transition-state theory on r2SCAN+rVV10 predicts that a single Co atom adsorbed on the Cu(110) surface at a biaxial tensile strain of 1.5% (remark: not checked against measurements; the adatom is metastable, as it's lower once it enters or rearranges the surface) has a hop frequency per pathway in the second easiest direction at 25 °C of 5.1e-13 s⁻¹, a hop frequency per pathway in the second easiest direction at 100 °C of 5e-08 s⁻¹, a hop frequency per pathway in the second easiest direction at 250 °C of 0.025 s⁻¹ and a hop frequency per pathway in the second easiest direction at 400 °C of 35 s⁻¹.
transition-state theory on r2SCAN+rVV10 with rev-vdW-DF2's prefactor gives a single Rh adatom on bare β-Mo2N(001) (remark: this method missed its lab check on barriers; the slab's magnetism may be an artefact) a hop frequency per pathway in the second easiest direction at 25 °C of 3.3e-06 s⁻¹, a hop frequency per pathway in the second easiest direction at 100 °C of 0.011 s⁻¹, a hop frequency per pathway in the second easiest direction at 250 °C of 110 s⁻¹ and a hop frequency per pathway in the second easiest direction at 400 °C of 19000 s⁻¹.
transition-state theory on HSE06//r2SCAN+rVV10 with r2SCAN+rVV10's prefactor predicts that an Os adatom on bare AlN(10-10) (remark: the same calculation in r2SCAN+rVV10 missed its lab check on barriers; assumes that the spin changes freely along the path; functionals disagree on its spin) has a hop frequency per pathway in the second easiest direction at 25 °C of 2.4e-11 s⁻¹, a hop frequency per pathway in the second easiest direction at 100 °C of 1.3e-06 s⁻¹, a hop frequency per pathway in the second easiest direction at 250 °C of 0.30 s⁻¹ and a hop frequency per pathway in the second easiest direction at 400 °C of 290 s⁻¹.
transition-state theory on r2SCAN+rVV10 predicts that a single Ti adatom on Al(110) (remark: this method missed its lab check on barriers; the adatom is metastable, as it's lower once it enters or rearranges the surface) has a hop frequency per pathway in the second easiest direction at 25 °C of 8.3e-18 s⁻¹, a hop frequency per pathway in the second easiest direction at 100 °C of 8.6e-12 s⁻¹, a hop frequency per pathway in the second easiest direction at 250 °C of 6.2e-05 s⁻¹ and a hop frequency per pathway in the second easiest direction at 400 °C of 0.39 s⁻¹.
transition-state theory on RPBE with rev-vdW-DF2's prefactor predicts that an isolated Zn adatom on the clean (001) surface of tetragonal β-Mo2N-type W2N (remark: the same calculation in r2SCAN+rVV10 missed its lab check on barriers; the surface is metastable, as it has a lower form) has a hop frequency per pathway in the second easiest direction at 25 °C of 360 s⁻¹, a hop frequency per pathway in the second easiest direction at 100 °C of 55000 s⁻¹, a hop frequency per pathway in the second easiest direction at 250 °C of 1.7e+07 s⁻¹ and a hop frequency per pathway in the second easiest direction at 400 °C of 3.9e+08 s⁻¹.
transition-state theory on RPBE with r2SCAN+rVV10's prefactor gives Sb/Mo(211) (single adatom) (remark: the same calculation in r2SCAN+rVV10 missed its lab check on barriers) a hop frequency per pathway in the second easiest direction at 25 °C of 7.8e-11 s⁻¹, a hop frequency per pathway in the second easiest direction at 100 °C of 2.4e-06 s⁻¹, a hop frequency per pathway in the second easiest direction at 250 °C of 0.33 s⁻¹ and a hop frequency per pathway in the second easiest direction at 400 °C of 230 s⁻¹.
transition-state theory on r2SCAN+rVV10 predicts that a single palladium adatom on the silicon (100)-(2×1) surface with one hydrogen atom bonded to every dimer atom (remark: this method missed its lab check on barriers; the adatom is metastable, as it's lower once it enters or rearranges the surface) has a hop frequency per pathway in the second easiest direction at 25 °C of 3200 s⁻¹, a hop frequency per pathway in the second easiest direction at 100 °C of 200000 s⁻¹, a hop frequency per pathway in the second easiest direction at 250 °C of 2.2e+07 s⁻¹ and a hop frequency per pathway in the second easiest direction at 400 °C of 3.1e+08 s⁻¹.
transition-state theory on rev-vdW-DF2 with r2SCAN+rVV10's prefactor predicts that a Ge adatom on bare GaN(10-10) (remark: the same calculation in r2SCAN+rVV10 missed its lab check on barriers; the adatom is metastable, as it's lower once it enters or rearranges the surface; assumes that the spin changes freely along the path; the prefactor is assumed, and may be tenfold off) has a hop frequency per pathway in the second easiest direction at 25 °C of 6.5e-17 s⁻¹, a hop frequency per pathway in the second easiest direction at 100 °C of 4e-11 s⁻¹, a hop frequency per pathway in the second easiest direction at 250 °C of 0.00016 s⁻¹ and a hop frequency per pathway in the second easiest direction at 400 °C of 0.74 s⁻¹.
transition-state theory on HSE06//r2SCAN+rVV10 with r2SCAN+rVV10's prefactor gives one O adatom on adsorbate-free wurtzite ZnO(10-10) (remark: the same calculation in r2SCAN+rVV10 missed its lab check on barriers; assumes that the spin changes freely along the path) a hop frequency per pathway in the second easiest direction at 25 °C of 1.4e-05 s⁻¹, a hop frequency per pathway in the second easiest direction at 100 °C of 0.072 s⁻¹, a hop frequency per pathway in the second easiest direction at 250 °C of 1300 s⁻¹ and a hop frequency per pathway in the second easiest direction at 400 °C of 290000 s⁻¹.
transition-state theory on r2SCAN+rVV10 with PBEsol's prefactor gives F/Rh(110) (single adatom) (remark: this method missed its lab check on barriers; the slab's magnetism may be an artefact) a hop frequency per pathway in the second easiest direction at 25 °C of 2.3e+09 s⁻¹, a hop frequency per pathway in the second easiest direction at 100 °C of 1e+10 s⁻¹, a hop frequency per pathway in the second easiest direction at 250 °C of 5.4e+10 s⁻¹ and a hop frequency per pathway in the second easiest direction at 400 °C of 1.4e+11 s⁻¹.
transition-state theory on PBEsol with r2SCAN+rVV10's prefactor gives Al/W(100) (single adatom) (remark: the same calculation in r2SCAN+rVV10 missed its lab check on barriers) a hop frequency per pathway in the second easiest direction at 25 °C of 1.5e-16 s⁻¹, a hop frequency per pathway in the second easiest direction at 100 °C of 9.1e-11 s⁻¹, a hop frequency per pathway in the second easiest direction at 250 °C of 0.00035 s⁻¹ and a hop frequency per pathway in the second easiest direction at 400 °C of 1.5 s⁻¹.
transition-state theory on PBEsol with r2SCAN+rVV10's prefactor gives P_1 on bare monoclinic HfO2(-111) (remark: the same calculation in r2SCAN+rVV10 missed its lab check on barriers) a hop frequency per pathway in the second easiest direction at 25 °C of 9.7e-08 s⁻¹, a hop frequency per pathway in the second easiest direction at 100 °C of 0.00085 s⁻¹, a hop frequency per pathway in the second easiest direction at 250 °C of 26 s⁻¹ and a hop frequency per pathway in the second easiest direction at 400 °C of 8300 s⁻¹.
transition-state theory on rev-vdW-DF2 predicts that a single Pt adatom on bare RuO2(110) (remark: the same calculation in r2SCAN+rVV10 missed its lab check on barriers; the search for paths was incomplete; a saddle lies slightly off the traced path) has a hop frequency per pathway in the second easiest direction at 25 °C of 0.0018 s⁻¹, a hop frequency per pathway in the second easiest direction at 100 °C of 2.0 s⁻¹, a hop frequency per pathway in the second easiest direction at 250 °C of 5900 s⁻¹ and a hop frequency per pathway in the second easiest direction at 400 °C of 500000 s⁻¹.
transition-state theory on r2SCAN+rVV10 predicts that a single Zn adatom on bare InAs(110) (remark: this method missed its lab check on barriers) has a hop frequency per pathway in the second easiest direction at 25 °C of 0.88 s⁻¹, a hop frequency per pathway in the second easiest direction at 100 °C of 430 s⁻¹, a hop frequency per pathway in the second easiest direction at 250 °C of 500000 s⁻¹ and a hop frequency per pathway in the second easiest direction at 400 °C of 2.5e+07 s⁻¹.
transition-state theory on r2SCAN+rVV10 predicts that a Ga adatom on bare GaAs(110) (remark: this method missed its lab check on barriers) has a hop frequency per pathway in the second easiest direction at 25 °C of 200 s⁻¹, a hop frequency per pathway in the second easiest direction at 100 °C of 20000 s⁻¹, a hop frequency per pathway in the second easiest direction at 250 °C of 3.8e+06 s⁻¹ and a hop frequency per pathway in the second easiest direction at 400 °C of 7.1e+07 s⁻¹.
transition-state theory on r2SCAN+rVV10 predicts that a Ge adatom on bare InP(110) (remark: this method missed its lab check on barriers; the prefactor is assumed, and may be tenfold off) has a hop frequency per pathway in the second easiest direction at 25 °C of 6.9 s⁻¹, a hop frequency per pathway in the second easiest direction at 100 °C of 1500 s⁻¹, a hop frequency per pathway in the second easiest direction at 250 °C of 690000 s⁻¹ and a hop frequency per pathway in the second easiest direction at 400 °C of 2.1e+07 s⁻¹.